Calculated properties

compound	space group	functional	remark	result
K3RbPd2O4	Cm	r²SCAN+D3(BJ)	doubtful	hole eff. mass (directional harmonic avg.) 2.035 mₑ
RbAgNa₂SeS	Imm2, #44	DFT (r2SCAN)	-	hole eff. mass (directional harmonic avg.) 0.645 mₑ
potassium azide	R3̄m, #166	DFT-PBEsol	-	hole eff. mass (directional harmonic avg.) 2.176 mₑ; modulus of rigidity (Hill average) 4.41 GPa; E_Hill 12.26 GPa; elastic constant C11 22.31 GPa; elastic constant C12 10.63 GPa
Mg4PbSiO8	P3m1	DFT (r2SCAN)	doubtful	hole eff. mass (directional harmonic avg.) 4.763 mₑ
NaSnAlF₆	P1, #1	AM05	doubtful	hole eff. mass (directional harmonic avg.) 2.342 mₑ
In₂GaAl₂As₅	R3m, #160	r²SCAN+D3(BJ)-ATM	-	hole eff. mass (directional harmonic avg.) 0.152 mₑ
BaSeBr	Immm, #71	DFT (r2SCAN)	-	hole eff. mass (directional harmonic avg.) 1.984 mₑ
Ca₂MgSe₃	P3̄m1, #164	vdW-DF3-opt2	-	hole eff. mass (directional harmonic avg.) 0.409 mₑ; modulus of rigidity (Hill average) 35.32 GPa; E_Hill 87.32 GPa; elastic constant C11 98.83 GPa; elastic constant C12 31.73 GPa
CsRb₂KH₄	Cmmm, #65	r²SCAN+D3(BJ)	-	hole eff. mass (directional harmonic avg.) 0.921 mₑ; alloy formation enthalpy from the Cmmm parent compounds Rb₃KH₄ and Cs₃KH₄ 0.347 meV atom⁻¹
Y₂ScGaN₄	Pmmm, #47	DFT-PBEsol	-	hole eff. mass (directional harmonic avg.) 0.316 mₑ; modulus of rigidity (Hill average) 109.3 GPa; E_Hill 272.3 GPa; Voigt-Reuss-Hill Poisson ratio ν_VRH 0.246; longitudinal wave velocity of the polycrystalline aggregate 7.515 km/s
Li₂Tl₂SSe₃	C2, #5	HSEsol	-	hole eff. mass (directional harmonic avg.) 0.408 mₑ; modulus of rigidity (Hill average) 14.21 GPa; E_Hill 37.46 GPa; maximum phonon frequency at Γ (simulation cell) 378.2 1/cm; Voigt-Reuss-Hill Poisson ratio ν_VRH 0.319; longitudinal wave velocity of the polycrystalline aggregate 3.074 km/s
Fr₂CsHF₂	C2/m, #12	DFT-PBEsol	-	hole eff. mass (directional harmonic avg.) 7.164 mₑ; modulus of rigidity (Hill average) 9.19 GPa; E_Hill 23.61 GPa; maximum phonon frequency at Γ (simulation cell) 672.5 1/cm; alloy formation enthalpy from the P3̄m1 parent compounds Fr₃HF₂ and Cs₃HF₂ 1.926 meV atom⁻¹; Voigt-Reuss-Hill Poisson ratio ν_VRH 0.284
AlB₅Sb₅As	Pm, #6	MGGAC	-	hole eff. mass (directional harmonic avg.) 0.239 mₑ
CsAcSeTe	R3m, #160	BEEF-vdW	-	hole eff. mass (directional harmonic avg.) 0.607 mₑ
Sr2AlVO6	Fm-3m	DFT-PBEsol	doubtful	hole eff. mass (directional harmonic avg.) 1.055 mₑ
RbLiZrF₆	P312, #149	DFT (r2SCAN)	doubtful	hole eff. mass (directional harmonic avg.) 6.166 mₑ